According to DFT (r2SCAN), a platinum-on-carbon substitution in Si2CN4 [Aea2] has a nearest-neighbour Pt–N distance, charge state -2 of 1.79 Å, a displacement of Pt from the lattice site in charge state -2 of 0.57 Å, a nearest-neighbour Pt–N distance, charge state -3 of 1.96 Å, a displacement of Pt from the lattice site in charge state -3 of 0.78 Å, a nearest-neighbour Pt–N distance, charge state -4 of 2.01 Å and a displacement of Pt from the lattice site in charge state -4 of 1.21 Å.

According to hybrid DFT (HSE06), a platinum-on-aluminum substitution in ordered Sc0.125Al0.875N [Cm] (ordered alloy, Wyckoff position 2a, coordinated by 4 N at an average distance of 1.91 Å) has a nearest-neighbour Pt–N distance, charge state -1 of 2.13 Å, a displacement of Pt from the lattice site in charge state -1 of 0.31 Å, a nearest-neighbour Pt–N distance, charge state -2 of 2.08 Å, a displacement of Pt from the lattice site in charge state -2 of 0.51 Å, a nearest-neighbour Pt–N distance, charge state -3 of 2.09 Å and a displacement of Pt from the lattice site in charge state -3 of 0.58 Å.